First-principles data

Q: What does rVV10 give for ZnSn<sub>3</sub>O<sub>4</sub> (Pmm2) (remark: without LO-TO splitting)?
A: The highest optical phonon frequency at Γ is 509 cm-1.

Q: What does PBEsol give for Ta<sub>2</sub>W (I4/mmm) (remark: without LO-TO splitting)?
A: The highest optical phonon frequency at Γ is 176 cm-1.

Q: What does rVV10 give for 1T-tin(IV) selenide (remark: doubtful: it relaxed to a cell whose proportions differ from the given one's by over 8%; without LO-TO splitting)?
A: The highest optical phonon frequency at Γ is 221 cm-1.

Q: What does r2SCAN give for aluminium niobate (I-4m2) (remark: without LO-TO splitting)?
A: The highest optical phonon frequency at Γ is 711 cm-1.

Q: What does r2SCAN+D3(BJ) give for ordered ZnS<sub>0.75</sub>Se<sub>0.25</sub> (P-4m2) (remark: without LO-TO splitting)?
A: The highest optical phonon frequency at Γ is 335 cm-1.

Task: estimate the r2SCAN+D3(BJ) result for Ga<sub>2</sub>Sb<sub>2</sub>Te<sub>5</sub>Se (Cm) (remark: without LO-TO splitting).
Answer: highest optical phonon frequency at Γ 254 cm-1

Q: What does r2SCAN give for InGaAl2N4 (I-4, tetragonal) (+3% (001) biaxial strain, out-of-plane dimension fixed) (remark: without LO-TO splitting)?
A: The highest optical phonon frequency at Γ is 665 cm-1.

Q: What does PBEsol give for BaInGa<sub>3</sub> (I-4m2) (remark: without LO-TO splitting)?
A: The highest optical phonon frequency at Γ is 208 cm-1.

Task: estimate the PET-OMAD-S (machine-learned potential) result for MgZnRh<sub>2</sub>N<sub>2</sub> (P4/mmm) (remark: without LO-TO splitting).
Answer: highest optical phonon frequency at Γ 677 cm-1

Q: What does PBEsol give for ScZrN (P-6m2) ((11-20) in-plane biaxial strain of +1.5%) (remark: without LO-TO splitting)?
A: The highest optical phonon frequency at Γ is 546 cm-1.

Q: What does PET-MAD-S 1.6+D3(BJ) (machine-learned potential) give for CdHg<sub>2</sub>Zn<sub>3</sub>Te<sub>6</sub> (P3m1) (remark: without LO-TO splitting)?
A: The highest optical phonon frequency at Γ is 195 cm-1.

Q: What does LDA give for In<sub>2</sub>Ga<sub>2</sub>P<sub>3</sub>Bi (Cmm2) (remark: without LO-TO splitting)?
A: The highest optical phonon frequency at Γ is 324 cm-1.